Computed values

Crystal, Space group, Case, Method, Result
Bi3Se4, -, "chlorine substitutional on selenium (6-fold site) in a sheet, 1 out of 16", GGA-PBE, separation of the outermost nuclei along the surface normal 10.45 Å; mean dopant-site bond length (CN = 6) 3.155 Å; relative variation of the area per atom -1.788 %
GaAl3N4, P3m1, "neutral Ga-on-Al antisite (site 1 of 3), 32-atom cell", GGA-PBEsol, average nearest-neighbor outward relaxation at the defect site 0.042 Å; largest displacement of a host atom 0.053 Å